Crystal; Space group; Case; Functional; Remark; Result
otherwise H-covered Si0.5Ge0.5(001)-2×1; -; band of the symmetric Ge-H stretch of GeH3 bonded to Si (2 modes per cell) at the reacting site after the step Ge2H6(g) → GeH3* + GeH3* (at the two atoms of one dimer (bare Si and bare Si)), 2.5 nm² cell; r2SCAN+rVV10; the product may have lower forms; "mean length of the bonds involved in the stretch 1.531 angstrom; Cartesian interatomic force constant along the bond 15.6 eV/Å²"
(101)-oriented α-cristobalite SiO2 with surface concentrations of 2.4 × 10¹⁴ OSi(CH3)3/cm² and 2.4 × 10¹⁴ OH/cm²; -; "Si atom (in a molecule with no bond to the surface; bonded to H and 3 N) of intact adsorbed SiH(NMe2)3, θ = 0.61 nm⁻²"; PBEsol ΔSCF on r2SCAN+rVV10 geometries; "its lab check passed, but had no case like this; one of several forms of this termination"; "Si 2p3/2 BE (vs. E_vac of the adsorbate-free surface, one-point calibration to experiment) 105.74 eV; E_B(Si 2p3/2) − E_B(substrate Si 2p3/2) -1.85 eV"
cyclo[CH(SiI3)CHCHCHCH] adsorbed on Co/Si-terminated CoSi2(110); -; -; detailed balance with unit sticking on optB88-vdW//rev-vdW-DF2; the same calculation in rev-vdW-DF2 missed its lab check on binding energies; "log10 of the thermal desorption rate constant k_des in s⁻¹ at 200 °C 2.9; log10 of the thermal desorption rate constant k_des in s⁻¹ at 300 °C 5.9; log10 of the thermal desorption rate constant k_des in s⁻¹ at 400 °C 8.1"
GaN (000-1) face covered with adsorbed hydrogen; -; reaction NH2(g) + H* → NH3(g) (abstraction by a radical) at a surface N atom, θ_H = 0.75 ML, cell area 1.05 nm²; transition-state theory on RPBE//r2SCAN+rVV10; r2SCAN+rVV10 missed its lab check on barriers; "lg(r/s⁻¹) per free surface site, gas → TS, 1 Torr, 700 °C 2.7; lg(r/s⁻¹) per free surface site, gas → TS, 1 Torr, 900 °C 2.9; lg(r/s⁻¹) per free surface site, gas → TS, 1 Torr, 1100 °C 3.0"
Ir(111), with a quarter layer of O in fcc hollows (2×2); -; "F atom (bonded to Ta; F-Ta 1.88 Å) of intact adsorbed TaF5, coverage 0.98 per nm²"; r2SCAN ΔSCF on r2SCAN+rVV10 geometries; "its lab check passed, but had no case like this; a bond of the surface opens"; F 1s core-level binding energy (CLBE, Fermi-level reference, aligned to one measured peak) 683.51 eV
amorphous In-Ga-Zn-O (In:Ga:Zn = 10:1:1); -; "Ga atom (with a share of the trapped electrons; neighbours O at 1.84, 1.88 and 1.91 Å; nearest metal In at 2.86 Å; 1.61 Å from the defect) at an O vacancy with one H 2.7 Å away (charge -1; as H on metal; the missing O was bonded to 3 In; the metals nearest to the vacant site are Ga at 1.6 Å, In at 2.1 Å, In at 2.1 Å, In at 2.2 Å and In at 3.9 Å)"; DFT (r2SCAN); "a learned potential made the glass; it may ionize in a larger cell; metals trap two of the electrons, and in HSE06 such forms are almost never as stable as charge +1"; increase in s-electron count within the atomic sphere relative to the same atom without the defect 0.07
Au; Fm-3m; free-standing 1.19 nm thick (111) film, 5 atomic layers, with 6.8 Cl atoms/nm² adsorbed in an ordered layer on the top face; PBEsol on rescaled r2SCAN geometries; this method missed its lab check on elements' work functions; electron work function W, mean of the top and bottom sides 5.64 eV
aqueous-phase [Ta(C9H6NO)(OH)4]; -; "distorted octahedral, singlet, ligand bound by 1 phenolic O and 1 ring N; ligand, in any protonation state: 8-hydroxyquinolinate"; ωB97M-V/SMD//B3LYP-D4 with no outer waters; -; "orbital energy of the HOMO -8.253 eV; lowest unoccupied MO energy (orbital may be spatially diffuse) -0.106 eV; solvation free energy (continuum model) -95.5 kJ/mol; molecular dipole moment 9.91 D"
all-amorphous HfO2-on-Al2O3 stack; -; "Hf atom (bonded to 1 H at 1.90 Å and 5 O at 2.04 to 2.16 Å; bonded to the added H; 1.5 Å into the amorphous HfO2 from the interface) at an O vacancy with added H (charge +1; 0.5 Å into the amorphous HfO2 from the interface) in a stack"; PBEsol ΔSCF on HSE06 geometries; "atoms' shifts narrowly missed their lab check; one small model of the interface; includes a wider rearrangement of the stack; atoms move off their sites; the frozen core made Hf's shifts 21% too large in test molecules"; "Hf 4f binding energy shift with respect to the same atom without the defect -0.08 eV; Hf 4f ΔBE, initial-state part (with defect minus without, same atom) -0.05 eV; final-state (screening) contribution to the Hf 4f binding energy shift relative to the same atom in the defect-free structure -0.03 eV"
clean TiN(100) surface; -; ordered monolayer of the thiol C6HF5S (R-SH → RS* + ½ H2, R = pentafluorophenyl), surface density 3.2 molecules per nm², 2 in each cell; BEEF-vdW on rev-vdW-DF2 geometries; "this kind of calculation missed its lab check; such changes were mostly too negative"; work-function modification Δϕ due to the coating 2.37 eV
dissociation of adsorbed Si3H8 into adsorbed SiH3SiHSiH3 and H on CO-precovered Ni/Si-terminated NiSi(111) (8.6 CO/nm²); -; surface cell area 1.16 nm²; r2SCAN+rVV10//rev-vdW-DF2; "the same calculation in rev-vdW-DF2 missed its lab check on clean surfaces' barriers; the surface itself rearranges; the layer rearranges into a higher form than its reference, and a lower one may exist; the barrier may be too high, as the path starts above the reactants' lowest state"; E_TS − E(separately adsorbed products) 1.28 eV
V_O in a-In-Zn-O (In:Zn = 1:1); -; 162-atom model no. 2; HISS + transition-state theory with r2SCAN prefactors; "a learned potential made the glass; not checked against measurements"; log10 of the diffusion pre-exponential factor D_0 in cm²/s, charge state +2, 100 to 400 °C -2.2